Task: estimate the PBE result for HgZn₃S₂Se₂ (P3m1).
Answer: formation energy -0.6 eV/atom

Task: estimate the GLLB-SC result for Mo3WS8 (Pmm2) (+1.6% biaxial strain in the (010) plane).
Answer: hole mass (harmonic mean over directions) 0.656 m_e

Q: What does PBE give for AuAgSn₂ (P-6m2)?
A: The density of states within about 0.2 eV of the Fermi level is 0.388 states/eV per atom.

Q: What does PBE give for orthorhombic-II HfO₂ (at 3 GPa)?
A: The longest distance from O to its first shell of neighbours is 2.271 Å and the change in volume is -1.282 %.

Task: estimate the PBE result for MgZn₃O₄ (Amm2).
Answer: volume 12 Å³/atom

Task: estimate the PBE result for Ba₃ZrSn₂O₉ (P4/mmm).
Answer: calculated band gap 1.2 eV

Q: What does PBE give for Al₃P₂As (Imm2) (+2.4% biaxial strain in the (001) plane)?
A: The calculated smallest direct gap is 1.670 eV.

Q: What does optB88-vdW give for Ti3GeO8 (P3m1) (+2% biaxial strain in the (11-20) plane)?
A: The mean electron effective mass is 1.37 m_e.

Q: What does PBE+D3(BJ) give for SnSeTe (P63mc)?
A: The formation energy is -0.1 eV/atom.

Q: What does CHGNet 0.3.0 (machine-learned potential) give for WMoS₃O (Imma)?
A: The highest zone-centre vibration of the computed cell is 471.8 cm⁻¹.

Q: What does r2SCAN give for Ag₅CuSn₂ (Pmm2) (+0.5% uniaxial strain along [010])?
A: The volume is 18 Å³/atom.

Measurements on AlSb (F-43m) find an electron mass of 0.3 m_e (mean value).
Q: What does PBE give for AlSb (F-43m) (remark: doubtful)?
A: The mean electron effective mass is 0.17 m_e.